{"compound": "CuNi2", "space_group": "I41/amd", "system": "(001) surface, 5.2 Å thick layer", "method": "DFT-r2SCAN", "electron work function [eV]": 4.86}